First-principles data

a-Al₂O₃ on monolayer WSe₂, O atom (bonded to 2 H at 1.00 to 1.01 Å and 1 Al at 1.99 Å; 2.3 Å from the defect's centre; 1.0 Å into the amorphous Al2O3 from the interface) at an O dangling bond (backed by one Al) (charge -1; 1.4 Å into the amorphous Al2O3 from the interface) in a stack
functional: PBEsol ΔSCF on HSE06+D3(BJ) geometries
remark: atoms' shifts narrowly missed their lab check; one small model of the interface; includes a wider rearrangement of the stack; a bond of the stack has broken
O 1s binding energy shift relative to the average inside the defect-free amorphous Al₂O₃: 0.43 eV
initial-state O 1s CLS vs. the mean line of the defect-free a-Al₂O₃ interior: 0.32 eV
core-hole screening part of the oxygen 1s XPS peak shift from the mean position inside the defect-free amorphous Al₂O₃ layer: 0.11 eV